Simulation summary

A substitutional rhenium impurity at the zinc site (Re(Zn)) in B4 ZnO (charge +2, spin 3/2, about Cs symmetry, nucleus: O with 3 Zn at 2.03 to 2.07 Å and 1 Re at 2.04 Å, 2.04 Å from the atom with the most spin) was studied in PBEsol on HSE06 geometries (remark: another electronic state than HSE06's), where its isotropic ¹⁷O hyperfine coupling a equals -2.67 MHz, its axial ¹⁷O hyperfine coupling b (A∥ = a + 2b) equals 3.27 MHz, its quadrupole coupling eQVzz/h of ¹⁷O equals -1.73 MHz and its net spin on the atom (in its Voronoi cell) equals 0.140 electrons. Nb_5 cluster on 1L-WSe2 (lowest-energy isomer identified, without surface reaction) was studied in r²SCAN+rVV10 (remark: this method missed its lab check; the intact adatom is only metastable; the program warned about an electronic state), where its binding energy per atom against isolated adatoms (positive if bound) equals 2.39 eV and its energy to detach one atom as an isolated adatom equals 3.70 eV. An ordered monolayer of the carboxylic acid C12H24O3 (R-COOH → RCOO* + ½ H2, R = 11-hydroxyundecyl) on unmodified platinum (111) (coverage 4.28 molecules nm⁻², 2 per surface cell) was studied in BEEF-vdW on rev-vdW-DF2 geometries (remark: not checked against measurements), where its reaction energy per molecule (from the uncoated surface and the gas, negative if favourable) equals -0.51 eV and its work function of the uncoated surface equals 5.92 eV. The band of the rock of GeH3 bonded to Ge (2 modes per cell) at the reacting site after the step Ge2H6(g) → GeH3* + GeH3* (at two bonded surface atoms (bare Si and bare Ge)) on otherwise H-covered Si(110) (1.3 nm² cell) was studied in r²SCAN+rVV10 (remark: the product may have lower forms), where its harmonic wavenumber (intensity-weighted mean) equals 465 cm-1 and its harmonic wavenumber with D in place of H equals 339 cm-1. Within r²SCAN+rVV10, the reaction Ga* + F* + SiH4(g) → GaH* + SiH3F(g) at a top Ga atom (originally bonded to 3 N and 3 F) on GaN(0001), with three F for every four top Ga atoms (1.40 nm² cell) (remark: not checked against measurements; the polar slab has an unscreened field) is found to have a reaction energy of the ligand's uptake of -0.21 eV. Within a mean-field microkinetic model on RPBE//rev-vdW-DF2 (worse than guessing on published processes), thermal (plasma-free) ALD of W on W(110), WF6 + (CH3)2NNH2 chemistry (doses: 10 Pa for 2 s then 100 Pa for 10 s, with 5 s purges) (remark: this model missed its lab check; saturation is unsure, as dense layers rebuild the surface; no growth of W, with solid C favoured; that may be false, as this functional puts deposition too far uphill; not yet steady) is found to have a net W growth per cycle (400 °C) of -0.082 atoms/nm². Within r²SCAN molecular dynamics, the recoil ejection of Br from the surface of initially bare amorphous HfO2, then modified (added HBr: 0.8 per nm²) (kick along the outward normal to the Br atom, which has 1 Br-Hf bond to the surface and is outermost, 1.19 nm² cell at 0 K, one trajectory after a recoil of 5.534 eV) (remark: the fragment may still share charge with the slab where its flight was stopped; a learned potential made the glass) is found to have a force pulling the Br back (at 14.8 fs) of 1.87 eV/Å, a force pulling the Br back (at 29.8 fs) of 1.74 eV/Å, a force pulling the Br back (at 47.8 fs) of 1.38 eV/Å, a force pulling the Br back (at 65.8 fs) of 1.05 eV/Å, a force pulling the Br back (at 86.8 fs) of 0.76 eV/Å and a force pulling the Br back (at 110.8 fs) of 0.49 eV/Å. Within HSE06, a C vacancy near the SiO2/4H-SiC(1-100) interface (2.0 Å into the 4H-SiC from interface 1, at a site bonded to 4 Si, Fermi level at the VBM of 4H-SiC, against graphite) (remark: one site in one model; the defect moves or rebonds away from this site; not checked against measurements) is found to have a formation energy (charge +1) of 2.68 eV. H_i in a-InGaZnO4 (quench rate 3 K/ps) (mean across samples) was studied in DD-PBE0 + transition-state theory with r²SCAN prefactors (remark: a learned potential made the glass; the activation energy is too high, to judge by measurements), where its log10 of the defect's diffusivity in cm²/s (charge +1, at 100 °C) equals -17.6 and its log10 of the defect's diffusivity in cm²/s (charge +1, at 200 °C) equals -14.2. Within HSE06, a substitutional molybdenum impurity at the indium site (Mo(In)) in c-In2O3 (charge +1, spin 1, on the In site with 6 O at a mean 2.19 Å, about C2 symmetry, nucleus: In with 6 O at 2.17 to 2.26 Å, 3.82 Å from the atom with the most spin, mean of 2 alike) (remark: the isotropic part lacks core polarization) is found to have an isotropic ¹¹⁵In hyperfine coupling a of 16.1 MHz and an axial ¹¹⁵In hyperfine coupling b (A∥ = a + 2b) of 0.71 MHz. an excess W atom dissolved in porous OSG (SiCOH) at two methyl groups per three Si (q = +1, midgap Fermi level, mean over the most stable site in each supercell) was studied in PBEsol on r²SCAN geometries (remark: not checked against measurements; the glass is a bond-switching model), where its solution energy (against bulk W) equals 6.03 eV and its solution energy (against a free W atom) equals -3.12 eV. Within r²SCAN+rVV10, the reaction AlMe3 → AlMe2* + Me* (dissociative adsorption) on unpassivated Co(0001) surface (0.84 nm² supercell) (remark: not checked against measurements; other bonds change too) is found to have a reaction energy (from the separated reactants to the product) of -2.39 eV. Ga migration by the vacancy mechanism in MoC [P-6m2] (on C's site, paired with a vacancy of C) was studied in RPBE on r²SCAN geometries (remark: the same calculation in r2SCAN missed its lab check), where its activation energy of diffusion at a fixed vacancy concentration equals 1.80 eV. An O atom (bonded to 2 In and 2 Zn; 2.61 Å from the defect) at an O vacancy (charge +2; the missing O was bonded to 4 In; nearest metals In at 2.1 Å, In at 2.3 Å, In at 2.5 Å, In at 2.6 Å and In at 3.3 Å) in amorphous indium-zinc oxide (2:1 In:Zn) was studied in r2SCAN (remark: not checked against measurements; a learned potential made the glass; without the cell's charged background, about 0.2 eV higher per unit of positive charge; with the core hole its sign may differ), where its initial-state O 1s binding-energy shift (relative to its element's mean in the defect-free film) equals -0.38 eV and its initial-state O 1s binding-energy shift (relative to the same atom without the defect) equals 0.44 eV. the reaction Ni(acac)2* → Ni(acac)* + acac* on Ni/Si-terminated NiSi(111) precovered with 3.9 CH3 per nm² (1.54 nm² cell, acac: acetylacetonate) was studied in RPBE//rev-vdW-DF2 (remark: the path may rise further; a lower path may have been missed; any barrier to entering the layer is left out; only an estimate, as no saddle converged; DFT didn't follow the whole path), where its energy of the transition state relative to the gas-phase reactant equals 1.75 eV. Be on Ga's site next to Sn on Ga's site in beta-Ga2O3 [C2/m] (charge +1, spin 1/2, on the Ga site with 4 O at a mean 1.84 Å and the Ga site with 6 O at a mean 2.00 Å, about Cs symmetry, nucleus: Sn with 6 O at 2.02 to 2.09 Å, part of the defect, 3.58 Å from the atom with the most spin) was studied in DD-PBE0 on HSE06 geometries (remark: the isotropic part lacks core polarization), where its isotropic ¹¹⁹Sn hyperfine coupling a equals 0.41 MHz and its axial ¹¹⁹Sn hyperfine coupling b (A∥ = a + 2b) equals -0.59 MHz. Within r2SCAN, a Zn atom (bonded to 4 O; to 5 O without the defect; 3.96 Å from the defect) at an O vacancy (charge +2; the missing O was bonded to 2 In and 1 Ga; nearest metals In at 2.0 Å, Ga at 2.1 Å, In at 2.7 Å, Zn at 3.1 Å and Ga at 3.1 Å) in amorphous phase of In-Ga-Zn-O with 4:1:1 cation stoichiometry (remark: not checked against measurements; a learned potential made the glass; without the cell's charged background, about 0.2 eV higher per unit of positive charge; with the core hole its sign may differ) is found to have an initial-state Zn 1s binding-energy shift (relative to its element's mean in the defect-free film) of 0.03 eV and an initial-state Zn 1s binding-energy shift (relative to the same atom without the defect) of 0.13 eV. Within ωB97M-V/C-PCM//B3LYP-D4, In–O bond cleavage in In(OH)2(H2O)-OIn(OH)2(H2O) (a cluster model of In2O3) by aqueous NH2OH attacking through its O atom (3 additional explicit water molecules, 1 M etchant, pathway in which the metal first binds the incoming group) (remark: this method missed its lab check; the change with temperature is unreliable; the metal has fewer neighbors than in many solids, so may react far more easily than its film; the metal may hold too few waters; ωB97M-V's barriers on metals are below measured ones; forms with a further bridge, which can be much lower, were left out) is found to have a log10 of the Eyring rate per bond in s⁻¹ (80 °C, 1 mol/L of etchant) of 5.1. the reaction Ni(tmeda)Cl2* → Ni(tmeda)Cl* + Cl* on Al/Ni-terminated NiAl(110) precovered with 3.0 CH3CH(CH2)CH3 per nm² (1.64 nm² cell, tmeda: tetramethylethylenediamine) was studied in r²SCAN+rVV10//rev-vdW-DF2 (remark: the same calculation in rev-vdW-DF2 missed its lab check on clean surfaces' barriers; the barrier may be far too high, as the path may not begin at the reactant's lowest pose; any barrier to entering the layer is left out; may be bound too weakly, as this method favours another spin), where its energy of the transition state relative to the gas-phase reactant equals -0.83 eV. the reaction CH3OH* → CH3* + OH* on Rh(211) precovered with 1.7 hfac per nm² (1.78 nm² cell, hfac: hexafluoroacetylacetonate) was studied in harmonic transition-state theory on r²SCAN+rVV10//rev-vdW-DF2 (remark: the same calculation in rev-vdW-DF2 missed its lab check on clean surfaces' barriers; the layer has a lower arrangement that the search missed; the search may have missed a lower arrangement of the layer; the slab's lower magnetic state isn't used), where its log10 of the forward rate constant in s⁻¹ (200 °C) equals -2.0, its log10 of the forward rate constant in s⁻¹ (300 °C) equals 0.7, its log10 of the forward rate constant in s⁻¹ (400 °C) equals 2.6 and its log10 of the backward rate constant in s⁻¹ (300 °C, per site at unit coverages) equals -6.4. Within ωB97M-V//ωB97X-D3(BJ), gaseous Y(NMe2)(OH) (name: (dimethylamido)(hydroxo)yttrium) (remark: not checked against measurements) is found to have an adiabatic ionization energy of 5.28 eV. The magnesium–carbon complex (Mg(Si)–C(Si)) in 4H-SiC (Si_h–Si_k site pair, M(q = +1) = 3 μ_B, M(q = 0) = 2 μ_B) was studied in DD-r²SCAN (remark: the spin is unsure; the carrier changes its orbital on the way; such barriers missed their lab check, and real ones can be far lower), where its classical capture barrier from the configuration-coordinate curves (hole capture at charge 0) equals 0.02 eV and its Marcus capture barrier (hole capture at charge 0) equals 0.01 eV. the reaction Ir(acac)3* → Ir(acac)2* + acac* on Ir(211) precovered with 1.1 acac per nm² (1.82 nm² cell, acac: acetylacetonate) was studied in RPBE//rev-vdW-DF2 (remark: DFT didn't follow the whole path; the clean surface's value is doubtful; it binds differently on the clean surface), where its energy of the transition state less that on the clean surface, both relative to the gas equals 1.13 eV. Within LC-ωPBE-D3(BJ)/SMD//B3LYP-D4, Si–Ge bond oxidation in SiH2(GeH3)-GeH3 (SiGe model cluster) by aqueous HO2⁻ (with 1 more explicit water and 1 M etchant, oxidation over multiple steps) (remark: this method missed its lab check; the change with temperature is unreliable; with so few waters the barrier may be far off; ωB97M-V's barriers for Ge and SiGe are far above those from measured etch rates) is found to have a log10 of the Eyring rate per bond in s⁻¹ (80 °C, 1 mol/L of etchant) of 2.3.